compound	symmetry	case	method	remark	surface energy [J/m2]
ordered In0.4Al0.6As(11-20) slab	R3m	4.1 Å film	DFT (PBEsol)	-	0.55
CoNiAl2(001) slab	P21	18.3 Å film	r2SCAN meta-GGA	-	2.70
Ga2NAs(11-20) slab	P3m1	5.4 Å film	DFT (PBE)	-	0.29
ordered PbS0.5Se0.5(110) slab	P4mm	12.3 Å film	DFT-LDA	doubtful: it includes the strain energy of another functional's geometry	0.27
CoNiGe2	Pmc21	(010) surface, 5.9 Å film	DFT-LDA	doubtful: it includes the strain energy of another functional's geometry	2.27
cubic rubidium sulfide(111) slab	-	9.0 Å film	PET-OMat-S (machine-learned potential)	-	0.15
chalcopyrite copper gallium diselenide(110) slab	-	4.0 Å film	DFT-LDA	doubtful: it includes the strain energy of another functional's geometry	0.57
CsCl-type ruthenium aluminide(110) slab	-	10.5 Å film	r2SCAN meta-GGA	doubtful: it includes the strain energy of another functional's geometry	2.43